First-principles data

- Zr2In (space group P6_3/mmc), (11-20) slab, 10.0 Å thick layer: optB88-vdW density of electronic states g(E) within roughly 0.2 eV on either side of the Fermi level 1.253 states/eV per atom
- TiTa (space group Cmmm): HSE density of electronic states g(E) within roughly 0.2 eV on either side of the Fermi level 1.096 states/eV per atom
- V3Au2 (space group I4/mmm), (110) slab, 8.6 Å thick layer: TM density of electronic states g(E) within roughly 0.2 eV on either side of the Fermi level 0.792 states/eV per atom
- Au3Cu (space group Pmmm): r²SCAN density of electronic states g(E) within roughly 0.2 eV on either side of the Fermi level 0.266 states/eV per atom, mean Fermi velocity ⟨vF⟩ 11.07 10⁵ m/s
- dititanium nitride (Ti2N) (space group P-31m), (11-20) slab, 10.2 Å thick layer: HISS density of electronic states g(E) within roughly 0.2 eV on either side of the Fermi level 0.406 states/eV per atom
- chromium aluminum carbide (Cr2AlC) (space group R-3m), (11-20) slab, 4.2 Å thick layer: LDA density of electronic states g(E) within roughly 0.2 eV on either side of the Fermi level 0.951 states/eV per atom, spin polarization near EF 15.97 %, highest spin moment of any atom 2.715 μB
- Hf2NbMoC4 (space group R3m), (11-20) slab, 4.8 Å thick layer: HSE density of electronic states g(E) within roughly 0.2 eV on either side of the Fermi level 0.222 states/eV per atom
- ZrFe4Si2 (space group P4_2/mnm), (001) slab, 7.3 Å thick layer: GGA-PBEsol density of electronic states g(E) within roughly 0.2 eV on either side of the Fermi level 1.014 states/eV per atom, spin polarization near EF 2.93 %, highest spin moment of any atom 2.090 μB